DFT results

crystal  case  method  remark  result
C2H6/fluorinated m-HfO2(-111) (18.3 F nm⁻²)  intact molecule, surface coverage 0.76 nm^-2  RPBE-D3//r2SCAN+rVV10  not checked against measurements; the surface is metastable, as it has a lower form  adsorption energy, negative when adsorption is favourable -0.22 eV
trisilylamine adsorbed on W(110), with half a layer of O in threefold hollows (2×1)  intact molecule, surface coverage 0.88 nm^-2  rev-vdW-DF2  not checked against measurements; at best metastable, as a reacted form is lower in r2SCAN+rVV10  adsorption energy, negative when adsorption is favourable -0.85 eV
(benzene)(1,3-cyclohexadiene)ruthenium adsorbed on amorphous SiO2 with 4.1 Si-CH3 per nm²  coverage 0.69 per nm², intact  HSE06-D3//r2SCAN+rVV10  not checked against measurements; one small patch, and a learned potential made the glass  adsorption energy, negative when adsorption is favourable -0.68 eV
GaF3 adsorbate on the clean (111) surface of copper  intact molecule, surface coverage 1.14 nm^-2  r2SCAN+rVV10  this method missed its lab check  adsorption energy, negative when adsorption is favourable -1.82 eV
N2 adsorbate on a tetragonal MoSi2(112) slab with Si termination and a pre-existing Si adlayer of 16.9 atoms/nm²  slab area 1.24 × 10⁻¹⁴ cm² per cell  optB88-vdW//rev-vdW-DF2  the same calculation in rev-vdW-DF2 missed its lab check on clean surfaces; the surface itself rearranges; the layer rearranges into a lower form than its reference; the layer has a lower arrangement that the search missed  surface binding energy of the adsorbate, E_b (negative if bound) -0.18 eV; change in adsorption energy relative to the clean surface (positive = weaker binding) -0.02 eV
atomic fluorine adsorbed on the clean (0001) facet of Ru  adsorbate density 0.99 nm^-2  RPA@PBEsol//r2SCAN+rVV10  not checked against measurements  adsorption energy, negative when adsorption is favourable -3.43 eV
Si2Cl6 adsorbed on bare α-Al2O3(0001)  coverage 0.73 per nm², intact  RPBE-D3//r2SCAN+rVV10  not checked against measurements; at best metastable, as a reacted form is lower in r2SCAN+rVV10  adsorption energy, negative when adsorption is favourable -0.86 eV
Al(CH3)Br2/Mo(111) adsorption system  -  r2SCAN+rVV10//rev-vdW-DF2  the same calculation in rev-vdW-DF2 missed its lab check  surface binding energy of the adsorbate, E_b (negative if bound) -4.21 eV; E_f (vs. Al(s), HBr(g), CH4(g), H2(g)) -5.75 eV
CH2CCHCCH adsorbed on the Ni/Si-terminated NiSi(111) surface  -  optB88-vdW//rev-vdW-DF2  the same calculation in rev-vdW-DF2 missed its lab check  surface binding energy of the adsorbate, E_b (negative if bound) -4.26 eV; formation energy referenced to gas-phase CH4 and H2 4.97 eV
acetone adsorbed on bare cubic TaN(100), distorted  intact molecule, surface coverage 0.65 nm^-2  rev-vdW-DF2  the same calculation in r2SCAN+rVV10 missed its lab check; the thin slab distorts; the surface is metastable, as it has a lower form  adsorption energy, negative when adsorption is favourable -2.06 eV
SiMe4 adsorbed on Si(111), with one H on each top Si atom  coverage 0.87 per nm², intact  rev-vdW-DF2//r2SCAN+rVV10  not checked against measurements  adsorption energy, negative when adsorption is favourable -0.28 eV
HCOOH on C-precovered Rh(111) (4.0 C/nm²)  slab area 1.01 × 10⁻¹⁴ cm² per cell  rev-vdW-DF2  this method missed its lab check on clean surfaces  surface binding energy of the adsorbate, E_b (negative if bound) -0.79 eV
AlMe3 adsorbed on β-Si3N4(0001) with 6.0 F and 6.0 NH per nm²  coverage 0.67 per nm², intact  ωB97M-V//r2SCAN+rVV10  not checked against measurements; counts from the monomer, though the vapour can be largely dimers; at best metastable, as a reacted form is lower in r2SCAN+rVV10  adsorption energy, negative when adsorption is favourable -0.74 eV
trisilylamine adsorbed on bare rutile SnO2(110)  intact molecule, surface coverage 0.78 nm^-2  rev-vdW-DF2//r2SCAN+rVV10  not checked against measurements; depends on the slab's thickness; at best metastable, as a reacted form is lower in r2SCAN+rVV10  adsorption energy, negative when adsorption is favourable -1.34 eV
Al(NMe2)3 adsorbed on bare C54-TiSi2(001)  intact molecule, surface coverage 0.64 nm^-2  rev-vdW-DF2  not checked against measurements; the thin slab distorts; counts from the monomer, though the vapour can be largely dimers; the surface is metastable, as it has a lower form  adsorption energy, negative when adsorption is favourable -2.93 eV
BCl3 adsorbed on fluorinated bixbyite In2O3(111), with 3.4 bridging F per nm²  coverage 0.56 per nm², intact  rev-vdW-DF2//r2SCAN+rVV10  not checked against measurements  adsorption energy, negative when adsorption is favourable -1.81 eV